- ZrPt6Al (space group P4/mmm), neutral Pt vacancy (next to 4 Al and 8 Pt), 32-atom cell, from the pure elements: r2SCAN formation energy 1.54 eV